| Crystal | Functional | Calculated widest gap in the density of states around EF [eV] | Calculated HOMO-LUMO gap [eV] | experiment |
|---|---|---|---|---|
| chalcopyrite As2SiZn | DFT-HSE06 | 1.783 | 1.783 | band gap = 1.7 eV (chalcopyrite, 300 K, direct) |